Computed values

DFT-PBE gives Ge3Ru4Si (R3) (ε_biax = -1% in the (0001) plane) an E_strain of 3.607 meV atom⁻¹ and a mean in-plane normal stress in the tension-positive convention of -3.931 GPa.